Comparing methods with experiment: density

alluaudite-like Na3In2(PO4)3
- calculated, r2SCAN meta-GGA: 4.04 g/cm³
- lab: 4.048 g/cm³ (monoclinic, X-ray density)

orthorhombic Cu2GeSe3
- calculated, GGA-PBE: 5.379 g/cm³
- calculated, HSE06 hybrid DFT: 5.52 g/cm³
- calculated, GGA-PBEsol: 5.696 g/cm³
- calculated, r²SCAN+rVV10: 5.68 g/cm³
- calculated, r2SCAN meta-GGA: 5.6 g/cm³
- lab: 5.57 g/cm³
- lab: 5.65 g/cm³

6H-SiC (P63mc)
- calculated, HSE06 hybrid DFT: 3.24 g/cm³
- calculated, PBE+D3(BJ): 3.239 g/cm³
- calculated, GGA-PBEsol: 3.216 g/cm³
- calculated, GGA-PBE: 3.172 g/cm³
- calculated, rev-vdW-DF2: 3.187 g/cm³
- calculated, HSE06+D3: 3.31 g/cm³
- calculated, r2SCAN meta-GGA: 3.22 g/cm³
- calculated, optB86b-vdW: 3.18 g/cm³
- lab: 3.21 g/cm³ (6H)
- lab: 3.217 g/cm³ (6H, X-ray)

cotunnite-type SnCl2 (Pnma)
- calculated, r²SCAN+rVV10: 4.01 g/cm³
- calculated, optB86b-vdW: 4.06 g/cm³
- calculated, GGA-PBEsol: 4.153 g/cm³
- calculated, rVV10: 3.976 g/cm³
- calculated, rev-vdW-DF2: 4.055 g/cm³
- lab: 3.95 g/cm³ (orthorhombic, 298 K)
- lab: 3.9 g/cm³ (orthorhombic)